Computed values

[r2SCAN with HSE06 band edges] double perovskite Ba2InNbO6, substitutional N on the O site (remark: further charges may be stable): (+3/+2) defect level above the top of the valence band = 0.85 eV, (+3/+2) defect level below the bottom of the conduction band = 4.27 eV, (+2/0) defect level above the top of the valence band = 1.50 eV, (+2/0) defect level below the bottom of the conduction band = 3.62 eV, (0/-1) defect level above the top of the valence band = 1.81 eV, (0/-1) defect level below the bottom of the conduction band = 3.31 eV
[hybrid DFT (HSE06)] ScGa7N8 (Cm, #8), vacancy on the Sc sublattice: (0/-1) defect level above the top of the valence band = 1.75 eV, (0/-1) defect level below the bottom of the conduction band = 1.63 eV, (-1/-2) defect level above the top of the valence band = 2.22 eV, (-1/-2) defect level below the bottom of the conduction band = 1.17 eV, (-2/-3) defect level above the top of the valence band = 2.57 eV, (-2/-3) defect level below the bottom of the conduction band = 0.82 eV
[hybrid DFT (HSE06)] SrCaSe2 (P4/nmm, #129), substitutional N on the Se site, 2c lattice site at (0.25, 0.25, 0.87) in reduced coordinates: (+2/0) defect level above the top of the valence band = 0.48 eV, (+2/0) defect level below the bottom of the conduction band = 2.51 eV, (0/-1) defect level above the top of the valence band = 1.37 eV, (0/-1) defect level below the bottom of the conduction band = 1.62 eV
[hybrid DFT (HSE06)] monoclinic HfO2 (P21/c), Mg on Hf's site next to Nb on Hf's site: (-1/-2) defect level above the top of the valence band = 4.28 eV, (-1/-2) defect level below the bottom of the conduction band = 1.41 eV, (-2/-3) defect level above the top of the valence band = 5.02 eV, (-2/-3) defect level below the bottom of the conduction band = 0.66 eV
[hybrid DFT (HSE06)] BaAlNbO5 (C2/c, #15), substitutional Ti on the Nb site: (+2/+1) defect level above the top of the valence band = 1.03 eV, (+2/+1) defect level below the bottom of the conduction band = 3.45 eV, (+1/-1) defect level above the top of the valence band = 1.29 eV, (+1/-1) defect level below the bottom of the conduction band = 3.19 eV
[hybrid DFT (HSE06)] InAs, substitutional Se on the As site (remark: further charges may be stable): (+1/0) defect level above the top of the valence band = 0.43 eV, (+1/0) defect level below the bottom of the conduction band = 0.00 eV
[hybrid DFT (HSE06)] GaN, substitutional S on the N site neighboring substitutional Mn on the Ga site: (+2/+1) defect level above the top of the valence band = 0.30 eV, (+2/+1) defect level below the bottom of the conduction band = 2.90 eV, (+1/0) defect level above the top of the valence band = 1.20 eV, (+1/0) defect level below the bottom of the conduction band = 2.00 eV
[DFT (r2SCAN)] ZnTe, interstitial H neighboring substitutional N on the Te site (remark: the host may rearrange around N_Te–H_i(-2)): (0/-2) defect level above the top of the valence band = 1.64 eV
[hybrid DFT (HSE06)] HfS2 (P63/mmc, #194), substitutional Ce on the Hf site: (0/-1) defect level above the top of the valence band = 1.49 eV, (0/-1) defect level below the bottom of the conduction band = 0.39 eV
[DD-RSH-CAM] Ag2SnGeS4 (Pmn21, #31), vacancy on the Ag sublattice: (0/-1) defect level above the top of the valence band = 0.03 eV, (0/-1) defect level below the bottom of the conduction band = 2.31 eV
[DFT (r2SCAN)] quartz (SiO2) (P3221, #154), substitutional P on the Si site neighboring substitutional C on the O site: (+1/0) defect level above the top of the valence band = 2.37 eV
[DD-RSH-CAM] Sr2TeF2 (I4/mmm), interstitial H: (+1/-1) defect level above the top of the valence band = 1.82 eV, (+1/-1) defect level below the bottom of the conduction band = 2.07 eV
[DD-RSH-CAM] PbFCl-type NdOCl, substitutional N on the O site (remark: further charges may be stable; 4f levels left out): (+3/+2) defect level above the top of the valence band = 1.67 eV, (+3/+2) defect level below the bottom of the conduction band = 5.57 eV, (+2/-1) defect level above the top of the valence band = 2.86 eV, (+2/-1) defect level below the bottom of the conduction band = 4.38 eV
[r2SCAN with HSE06 band edges] KNa2P3O9 (P-1, #2), substitutional Cl on the O site, on the 2i (0.39, 0.11, 0.23) site: (+1/-1) defect level above the top of the valence band = 4.50 eV, (+1/-1) defect level below the bottom of the conduction band = 2.65 eV
[hybrid DFT (HSE06)] chalcopyrite AgInS2 (I-42d), interstitial Ag: (+1/0) defect level above the top of the valence band = 1.51 eV, (+1/0) defect level below the bottom of the conduction band = 0.02 eV
[DD-RSH-CAM] NaBa4Sb3O12 (Im-3m, #229), substitutional N on the O site, on the 12d position, fractional coordinates 0.25, 0, 0.5: (+1/0) defect level above the top of the valence band = 2.39 eV, (+1/0) defect level below the bottom of the conduction band = 2.68 eV, (0/-1) defect level above the top of the valence band = 3.17 eV, (0/-1) defect level below the bottom of the conduction band = 1.89 eV